Simulation summary

At the HSE06 hybrid DFT level, an O vacancy near the interface of amorphous La2O3 on amorphous HfO2 (1.2 Å into the amorphous HfO2 from interface 2, at a site bonded to 3 Hf + 1 La) (remark: one site in one model; a metastable level; the glass itself may hold the carrier; this method missed its lab check) shows an ε(+1/0) − E$_{VBM}$, a-La$_2$O$_3$ of 3.86 eV, an E$_C$ − E$_t$ (+1/0, a-La$_2$O$_3$) of 0.86 eV, an ε(+1/0) − E$_{VBM}$, a-HfO$_2$ of 4.61 eV and an E$_C$ − E$_t$ (+1/0, a-HfO$_2$) of 0.95 eV.